HfCl4/monoclinic WO3(001) adsorption system, bare surface, non-dissociative adsorption, θ = 0.92 nm⁻²; RPBE-D3//r2SCAN+rVV10 (remark: not checked against measurements); E_ad (negative values indicate attraction to the surface) -0.54 eV
SiMeCl3 adsorbed on hydroxylated α-Al2O3(0001), with 15.3 bridging OH per nm², non-dissociative adsorption, θ = 0.73 nm⁻²; RPBE-D3//r2SCAN+rVV10 (remark: not checked against measurements); E_ad (negative values indicate attraction to the surface) -0.59 eV
Ni(tmeda)Cl2 adsorbed on Al/Ni-terminated NiAl(110) precovered with 12.2 Al per nm², 1.64 nm² cell, tmeda: tetramethylethylenediamine; optB88-vdW//rev-vdW-DF2 (remark: the same calculation in rev-vdW-DF2 missed its lab check on clean surfaces; an adsorbed state may be short-lived; it may split as it lands); adsorption energy, with more negative values meaning stronger binding -2.19 eV; change in adsorption energy relative to the clean surface (positive = weaker binding) -0.42 eV
SiBr2I2(ads) on TiSi(210) (Si-term., b < c < a); rev-vdW-DF2 (remark: this method missed its lab check; an adsorbate has partly split; some starts fell apart, so it may be short-lived); adsorption energy, with more negative values meaning stronger binding -2.22 eV; reaction energy of formation from gaseous HBr, SiH4, HI and H2 -5.04 eV
AlH2(Me-amd) on Ni(111), Me-amd: N,N'-dimethylacetamidinate; RPBE//rev-vdW-DF2 (remark: the same calculation in rev-vdW-DF2 missed its lab check; some starts fell apart, so it may be short-lived); adsorption energy, with more negative values meaning stronger binding -0.70 eV; formation energy relative to Al(s), CH4(g), NH3(g) and H2(g) 4.29 eV
MoCl5 adsorbed on hydroxylated α-quartz SiO2(0001) with 9.7 geminal OH groups per nm², non-dissociative adsorption, θ = 0.70 nm⁻²; RPBE-D3//r2SCAN+rVV10 (remark: the same calculation in r2SCAN+rVV10 missed its lab check); E_ad (negative values indicate attraction to the surface) -0.64 eV
Al(CH3)3 on Al/Sc-terminated Al3Sc(111); optB88-vdW//rev-vdW-DF2 (remark: the same calculation in rev-vdW-DF2 missed its lab check); adsorption energy, with more negative values meaning stronger binding -1.11 eV; formation energy w.r.t. Al(s) + CH4(g) + H2(g) 0.71 eV
MoOCl3 on the (110) surface of molybdenum; optB88-vdW//rev-vdW-DF2 (remark: the same calculation in rev-vdW-DF2 missed its lab check; some starts fell apart, so it may be short-lived); adsorption energy, with more negative values meaning stronger binding -5.28 eV; formation energy relative to Mo(s), HCl(g), H2O(g) and H2(g) -6.03 eV
Hf(NMe2)4 adsorbed on β-Si3N4(0001) with 6.0 F and 6.0 NH per nm², non-dissociative adsorption, θ = 0.67 nm⁻²; r2SCAN+rVV10 (remark: not checked against measurements); E_ad (negative values indicate attraction to the surface) -0.71 eV
C2H6 adsorbed on hydroxylated monoclinic HfO2(-111), with 2.3 terminal OH, 2.3 bridging OH and 2.3 H2O per nm², coverage 0.76 per nm², intact; r2SCAN+rVV10 (remark: not checked against measurements); E_ad (negative values indicate attraction to the surface) -0.39 eV
Co(CH2CHCH2)(CO)3 adsorbed on (110)-oriented, Al/Co-terminated CoAl after prior adsorption of 6.3 CH3 per nm², cell cross-section 1.6 nm^2; rev-vdW-DF2 (remark: this method missed its lab check on clean surfaces; the program warned about an electronic state); adsorption energy, with more negative values meaning stronger binding -0.43 eV
Ir(acac)(CO)2 adsorbed on Ir(111) precovered with 5.6 CO per nm², 1.61 nm² cell, acac: acetylacetonate; optB88-vdW//rev-vdW-DF2 (remark: the same calculation in rev-vdW-DF2 missed its lab check on clean surfaces); adsorption energy, with more negative values meaning stronger binding -2.16 eV; change in adsorption energy relative to the clean surface (positive = weaker binding) 0.84 eV
CH4/fluorinated w-ZnO(10-10) (11.9 F nm⁻²), non-dissociative adsorption, θ = 0.75 nm⁻²; ωB97M-V//r2SCAN+rVV10 (remark: not checked against measurements; the surface is metastable, as it has a lower form); E_ad (negative values indicate attraction to the surface) -0.20 eV
surface-bound Ni(CO)4 on silicon-terminated NiSi2(111); optB88-vdW//rev-vdW-DF2 (remark: the same calculation in rev-vdW-DF2 missed its lab check); adsorption energy, with more negative values meaning stronger binding -0.50 eV; formation energy relative to Ni(s), CH4(g), H2O(g) and H2(g) 7.27 eV
dicobalt hexacarbonyl tert-butylacetylene adsorbed on Si(100)-(2×1), with one OH and one H on each dimer, and every OH on the same side of the row, coverage 0.42 per nm², intact; RPBE-D3//r2SCAN+rVV10 (remark: not checked against measurements); E_ad (negative values indicate attraction to the surface) -0.68 eV
hexafluorobutadiene adsorbed on bare Si0.5Ge0.5(100), with buckled dimers (p(2×2)), non-dissociative adsorption, θ = 0.82 nm⁻²; r2SCAN+rVV10 (remark: this method missed its lab check; one random arrangement of the alloy); E_ad (negative values indicate attraction to the surface) -2.62 eV
AlHMe2 adsorbed on bare TiN(100), non-dissociative adsorption, θ = 0.86 nm⁻²; vdW-DF2 (remark: the same calculation in r2SCAN+rVV10 missed its lab check; counts from the monomer, though the vapour can be largely dimers); E_ad (negative values indicate attraction to the surface) -1.82 eV
HNMe2 adsorbed on bare α-MoO3(010), non-dissociative adsorption, θ = 0.77 nm⁻²; r2SCAN+rVV10 (remark: the gap nearly closes, so it's sensitive to the cell and method); E_ad (negative values indicate attraction to the surface) -0.45 eV
Mo(C6H6)2 adsorbate on a hydroxylated TiO2(001) anatase surface with a terminal OH coverage of 4.7 per nm², non-dissociative adsorption, θ = 0.78 nm⁻²; RPBE-D3//r2SCAN+rVV10 (remark: not checked against measurements; the gap nearly closes, so it's sensitive to the cell and method; the real surface's reconstruction is left out); E_ad (negative values indicate attraction to the surface) -1.33 eV
adsorbed CH3 on CoSi(100) (mixed Co/Si termination, O precoverage 7.7 nm⁻²), cell cross-section 1.17 nm^2; rev-vdW-DF2 (remark: this method missed its lab check on clean surfaces; the surface itself rearranges; the layer rearranges into a lower form than its reference; the layer has a lower arrangement that the search missed); adsorption energy, with more negative values meaning stronger binding -2.66 eV; change in adsorption energy relative to the clean surface (positive = weaker binding) -0.36 eV
BH2N(C(CH3)(NCH3))(CH3) adsorbed on Ru(10-15); r2SCAN+rVV10//rev-vdW-DF2 (remark: the same calculation in rev-vdW-DF2 missed its lab check); adsorption energy, with more negative values meaning stronger binding -4.11 eV; reaction energy of formation from gaseous BH3, NH3, CH4 and H2 -0.33 eV
N2O on the (111) surface of copper; RPBE//rev-vdW-DF2 (remark: the same calculation in rev-vdW-DF2 missed its lab check); adsorption energy, with more negative values meaning stronger binding 0.10 eV; energy of formation from NH3(g), H2O(g) and H2(g) 4.46 eV
H2S adsorbed at bare 4H-SiC (11-20), non-dissociative adsorption, θ = 0.93 nm⁻²; ωB97M-V//r2SCAN+rVV10 (remark: the same calculation in r2SCAN+rVV10 missed its lab check; at best metastable, as a reacted form is lower in r2SCAN+rVV10); E_ad (negative values indicate attraction to the surface) -1.14 eV
CH3 on acac-precovered Rh(111) (1.9 acac/nm²), 1.57 nm² cell, acac: acetylacetonate; r2SCAN+rVV10//rev-vdW-DF2 (remark: the same calculation in rev-vdW-DF2 missed its lab check on clean surfaces; the slab's lower magnetic state isn't used); adsorption energy, with more negative values meaning stronger binding -2.05 eV
HF adsorbed on germanium (100)-(2×1) terminated with one Cl per dimer atom, non-dissociative adsorption, θ = 0.78 nm⁻²; RPA@PBEsol//r2SCAN+rVV10 (remark: not checked against measurements); E_ad (negative values indicate attraction to the surface) -0.26 eV
adsorbed Cl atom on the Si-terminated tetragonal MoSi2(112) surface precovered with 4.8 Si atoms/nm², cell cross-section 1.24 nm^2; RPBE//rev-vdW-DF2 (remark: the same calculation in rev-vdW-DF2 missed its lab check on clean surfaces; an adsorbed state may be short-lived); adsorption energy, with more negative values meaning stronger binding -3.32 eV; change in adsorption energy relative to the clean surface (positive = weaker binding) 0.13 eV
CH3NC(CH3)NCH2 adsorbed on Al-terminated θ-CuAl2(001); rev-vdW-DF2 (remark: this method missed its lab check); adsorption energy, with more negative values meaning stronger binding -3.48 eV; energy of formation from CH4(g), NH3(g) and H2(g) 2.66 eV
SiMe3Cl adsorbed on amorphous InGaZnO4 with 6.9 OH per nm², coverage 0.86 per nm², intact; r2SCAN+rVV10 (remark: not checked against measurements; partly dissociated, with a bond stretched by over 18%; one small patch, and a learned potential made the glass; the surface is metastable, as it has a lower form; at best metastable, as a reacted form is lower in r2SCAN+rVV10); E_ad (negative values indicate attraction to the surface) -0.83 eV
AlMe3 adsorbed on bare hexagonal La2O3(0001), non-dissociative adsorption, θ = 0.83 nm⁻²; RPBE-D3//r2SCAN+rVV10 (remark: not checked against measurements; counts from the monomer, though the vapour can be largely dimers); E_ad (negative values indicate attraction to the surface) -1.95 eV
SiH3I adsorbed on Si-terminated CoSi2(111); optB88-vdW//rev-vdW-DF2 (remark: the same calculation in rev-vdW-DF2 missed its lab check); adsorption energy, with more negative values meaning stronger binding -0.46 eV; energy of formation from SiH4(g), HI(g) and H2(g) -1.12 eV
AlH3(N(CH3)3) adsorbed on Al-terminated RuAl(100) precovered with 1.9 tmm per nm², 1.07 nm² cell, tmm: trimethylenemethane; r2SCAN+rVV10//rev-vdW-DF2 (remark: the same calculation in rev-vdW-DF2 missed its lab check on clean surfaces); adsorption energy, with more negative values meaning stronger binding -2.36 eV; change in adsorption energy relative to the clean surface (positive = weaker binding) -0.03 eV
dimethylaminotrimethylsilane (DMATMS) inhibitor on uncovered Ti(0001), non-dissociative adsorption, θ = 0.84 nm⁻²; r2SCAN+rVV10 (remark: this method missed its lab check; the slab's magnetism is unchecked; the slab's magnetism is probably much exaggerated; at best metastable, as a reacted form is lower in r2SCAN+rVV10); E_ad (negative values indicate attraction to the surface) -0.96 eV